the mean of r²SCAN and BEEF-vdW gives oxygen on a monolayer of Pt on Pd on Pt(111) an oxygen adsorption energy (θ = 1/4 ML) of -1.14 eV and a surface–subsurface layer swap energy with adsorbed O of -0.033 eV/atom.
CCSD(T) (PySCF, basis: def2-TZVPD, threshold: 0.0001) predicts that the HF reaction at (HO)2Si in the hydrogen-capped cyclic Si2O2 cluster has a reaction energy of -1.665 eV.
r²SCAN gives a Σ5(310) grain boundary in Ir with S in hole 1 and N for its roomy atom, in a 2-fold cell a segregation energy per defect of -1.49 eV and an excess volume of 0.874 Å.
r²SCAN gives Rh Σ11(113) with N_i at GB site 1 a segregation energy per defect of -0.0600 eV, an EGB of 0.42 J/m2 and an excess volume of 0.580 Å.
HSE06 with spin–orbit coupling predicts that In for Si in plane 2 (site 1, with 3 Ge and 1 Si as neighbours) at a contact of amorphous Ti0.50(Si,Ge)0.50 on Si0.5Ge0.5, sample 10 has an energy change on segregation from the bulk of -0.86 eV and a ΦBn shift of 0.157 eV.
the mean of r²SCAN and BEEF-vdW gives oxygen on the (0001) face of titanium after a 1000-langmuir dose of O2 at 250 K (remark: a bulk oxide is more stable) a differential adsorption energy of atomic oxygen at the coverage reached of -4.48 eV and an average adsorption energy per O atom of -5.47 eV.
kinetic Monte Carlo on the mean of r²SCAN and BEEF-vdW predicts that oxygen on the (0001) face of rhenium after a 12-langmuir dose of O2 at 400 K (remark: a saddle wasn't confirmed) has an oxygen coverage of 0.52 ML.
r²SCAN gives the B_Si point defect with 2 Ti, 3 Ge and 2 Si neighbours in amorphous Ti0.50(Si,Ge)0.50 at its contact with the Si0.5Ge0.5 substrate (site 2 of sample 1) an excess volume introduced by the dopant of -7.37 Å^3, an energy remaining after the dopant is removed of 0.00080 eV and an absolute residual volume change after dopant removal of 0.31 Å^3.
ωB97M-V (Psi4) predicts that the formation of H3CH2Si–GaH–NH2 from GaH and H3CH2Si–NH2 by insertion has a ΔE‡_ins of 83.43 kJ mol⁻¹.
r²SCAN (CP2K, on a learned potential's structure, mesh ang: 28, transmission mesh ang: 130) predicts that the Ru (10-12) GB with C_i (site 1) + S_Ru (loose site) has a grain boundary specific resistivity of 0.839 fΩ m².
PET-MAD (a learned potential) predicts that a Σ9(114) grain boundary in Cu (structure 2) with O at interstitial site 1 has a segregation energy per defect of -0.96 eV, an EGB of 0.17 J/m2 and an excess volume of 0.391 Å.
BEEF-vdW (Quantum ESPRESSO, free layers: 2, k points: 12, layers: 4) gives a +5%-strained nickel (111) surface with adsorbed O atoms an O adsorption energy (θ = 1/2 → 1 ML) of -0.34 eV.
HSE06 with spin–orbit coupling predicts that a-Ni0.50Si0.50/Si interface model 3 with Sb_Si in plane 1 (site 1, 4 Si in the first shell) has an energy change on segregation from the bulk of -1.19 eV and a ΦBn shift of -0.403 eV.
HSE gives the Si(0)-Si(III)-O hop of B at the interface between (110)-oriented silicon and SiO2 (structural model E, entry 1, 2.34 Å Si-Si bond, 115° Si-O-Si angle, strain -3.0%, system charge +1) an energy after the jump minus energy before of -0.540 eV and an activation energy for migration of 1.24 eV.
r²SCAN (CP2K, on a learned potential's structure, mesh: 2) gives the Si⁰–Si²⁺–O pathway for silicon migration (entry 22, Si–Si distance of 2.38 Å and Si–O–Si angle of 139°) in model A of the interface between (001) silicon and SiO2 a formation energy referenced to the atom in crystalline Si of 3.83 eV.
HSE06 with spin–orbit coupling gives As for Si in plane 1 (site 1, with 3 Ge and 1 Si as neighbours) at a contact of amorphous Ti0.50(Si,Ge)0.50 on Si0.5Ge0.5, sample 15 an energy change on segregation from the bulk of -1.01 eV and a ΦBn shift of -0.420 eV.
HSE06 (our DFT code, unrelaxed) gives the gallium dopant replacing germanium at site 3 of atomic plane 4 (coordinated by 1 Ge and 3 Si) at the interface between Si0.5Ge0.5 and amorphous Ti0.50(Si,Ge)0.50, sample 4 an energy change on segregation from the bulk of -0.44 eV and a ΦBn shift of 0.684 eV.
r²SCAN (our DFT code, on a learned potential's structure, mesh ang: 28, transmission mesh ang: 130) predicts that a Σ27(115) grain boundary in Cu with S for its roomy atom has a grain boundary specific resistivity of 0.643 fΩ m².
kinetic Monte Carlo on the mean of r²SCAN and BEEF-vdW gives O/Pd(1 ML)/Au(111) (3 L O2 dosed at 350 K) an oxygen coverage of 0.12 ML.
LDA (CP2K, on a learned potential's structure) predicts that a Σ5(210) grain boundary in Ir with N in hole 1 has a grain boundary specific resistivity of 0.996 fΩ m².
the mean of r²SCAN and BEEF-vdW gives an oxygen adlayer on a Ni(ML)/Ni/Co(0001) stack subjected to +1% strain an oxygen adsorption energy (θ = 1/4 ML) of -2.55 eV, a differential O adsorption energy from 1/4 to 1/2 ML of -1.53 eV, an O adsorption energy (θ = 1/2 → 1 ML) of -0.03 eV and a surface–subsurface layer swap energy with adsorbed O of 0.00 eV/atom.
a tunnelling model on HSE06 with spin–orbit coupling predicts that a-Ti0.50Si0.50/Si contact sample 4 with interstitial B in the film (site 2, neighbors: 1 Ti, 2 Si) has a log₁₀(ρc in Ω·cm²) of -8.47.
the mean of r²SCAN and BEEF-vdW predicts that oxygen on a monolayer of Rh on Ru(0001) at +4% strain has an oxygen adsorption energy (θ = 1/4 ML) of -1.95 eV, a ΔWF at 1/4 ML coverage of 0.41 eV and a surface–subsurface layer swap energy with adsorbed O of -0.020 eV/atom.
HSE06 (CP2K, on relaxed structures, arrangements: 3) gives O hopping along Si³⁺-AlH(for O)-Ge(for Si³⁺) at a Si(110)/SiO2 interface, model D (across 13: Si-O-Si 137°) an energy after the jump minus energy before of 1.71 eV.
r²SCAN (VASP, relaxed, k points: 4) predicts that C in a void on the film side of the a-Ti0.50(Si,Ge)0.50/Si0.5Ge0.5 interface (sample 4, site 3, coordinated to 1 Ti and 2 Ge) has an energy change on segregation from the bulk of -1.21 eV, a ΦBn shift of -0.013 eV and an excess volume introduced by the dopant of 1.57 Å^3.
HSE06 (VASP, free layers: 2, k points: 12, layers: 4) gives the +0.6%-strained Ti/Ir/Pt(111) surface (one Ti layer) with adsorbed oxygen an oxygen adsorption energy (θ = 1/4 ML) of -7.28 eV and a ΔWF at 1/4 ML coverage of 0.48 eV.
the mean of r²SCAN and BEEF-vdW gives the +2%-strained Pt/Au/Ag(111) surface (one Pt layer) with adsorbed oxygen an oxygen adsorption energy (θ = 1/4 ML) of -1.72 eV, a frequency of the oxygen vibration normal to the surface at 1/4 ML coverage of 345 cm^-1 and a surface–subsurface layer swap energy with adsorbed O of 0.41 eV/atom.
r²SCAN predicts that the Ru(20-21) GB with S_Ru at the compressed site has a segregation energy per defect of -0.97 eV, an EGB of 0.37 J/m2, an excess volume of 0.602 Å and a grain boundary specific resistivity of 0.48 fΩ m².
r²SCAN predicts that the Ru (10-13) GB with O at both interstitial site 1 and the small-volume substitutional site has an excess volume of 0.963 Å and a grain boundary specific resistivity of 0.675 fΩ m².
HSE06 (VASP, on a learned potential's structure, cutoff ev: 650, fock grid: Normal, mesh: 3) gives Si(110)/SiO2 interface structure D with S moving along Si³⁺-O-Si³⁺ (across site 13, θ(Si-O-Si) = 137°) a formation energy referenced to the atom in crystalline Si of 1.23 eV.
r²SCAN predicts that a-Ti0.50Si0.50/Si contact sample 23 with interstitial In in the film (site 1, neighbors: 4 Ti, 5 Si) has an excess volume introduced by the dopant of 15.4 Å^3, an energy remaining after the dopant is removed of 0.00034 eV and an absolute residual volume change after dopant removal of 0.19 Å^3.
r²SCAN gives a-Ti0.50Si0.50/Si interface model 14 with Sb_Si in plane 5 (site 1, 4 Si in the first shell) an excess volume introduced by the dopant of 9.07 Å^3, an energy remaining after the dopant is removed of -0.00015 eV and an absolute residual volume change after dopant removal of 0.16 Å^3.